PBEsol gives ReRuSi2 (Fm-3m) a volume of 12.7 Å3/atom.
r²SCAN, from the optical spectrum gives T′-La2PdO4 (#139) an ωp,intra of 2.06 eV.
r²SCAN+D4 predicts that HfTe5 (Cmcm) has a bulk modulus B of 23 GPa.
r²SCAN+D4 predicts that TiTa2B3 (#63) has a crystal density of 11.21 g cm⁻³, an energy relative to the most stable decomposition products of -7 meV/atom and a density of states at the Fermi level of 0.27 per eV per atom.
optB86b-vdW gives Rb6O (#65) a volume of 60.5 Å3/atom.
r2SCAN predicts that SnGe2N4 (#166) has a crystal density of 6.30 g cm⁻³, an energy relative to the most stable decomposition products of 91 meV/atom and a cohesion energy of 4.33 eV atom⁻¹.
r2SCAN predicts that HfSi3 (#63) has a calculated VBM–CBM gap of 0.00 eV.
r²SCAN+rVV10 gives In2VTe4 (P-3m1) a bulk modulus B of 29 GPa.
r2SCAN gives TaCo4Ga3 (#123) a formation enthalpy of -0.26 eV atom⁻¹.
r²SCAN+rVV10 predicts that the Au2Zn3(10-10) surface (#164) has a vacuum work function of 4.21 eV.
DD-r²SCANH with spin-orbit coupling predicts that c-zirconium(IV) nitride (#220) has a DD-r²SCANH Eg(min. direct) − Eg(fundamental) of 0.00 eV.
r²SCAN+rVV10 gives CsNaGa2Sb7As (#31) a net magnetic moment μ of 0.00 Bohr magnetons per atom.
r²SCAN+rVV10 gives cadmium oxide (#225) a formation enthalpy of -1.31 eV atom⁻¹. When CdO (Fm-3m) is measured, the formation enthalpy is -256.1 kJ/mol (monteponite, 298 K).
r2SCAN predicts that phosphorus pentoxide (#91) has a calculated min. direct gap of 4.86 eV.
scattering in proportion to the density of states in r²SCAN with spin-orbit coupling gives InSbTe (#62) (temperature: 600, doping: 19) a Seebeck coefficient at 600 K and an electron concentration of 10¹⁹ cm⁻³ (scattering rate proportional to the DOS) of -213 μV K⁻¹ and a S (p = 10¹⁹ cm⁻³, T = 600 K, 1/τ ∝ DOS) of 362 μV K⁻¹.
r²SCAN+rVV10 gives RhAsSe (#61) a formation enthalpy of -0.67 eV atom⁻¹.